| Crystal | Case | Functional | Remark | Cl-Ga distance in the product between the atoms that were meant to bond [Å] |
|---|---|---|---|---|
| fluorinated β-Ga2O3(010) with 11.6 F/nm² | ligand transfer F* + GaCl3 → Cl* + GaFCl2, which hands Cl to a top Ga atom (originally bonded to 3 F and 2 O), 1.37 nm^2 surface supercell | r2SCAN+rVV10 | the ligand ends on another atom; the surface is metastable, as it has a lower form | 3.57 |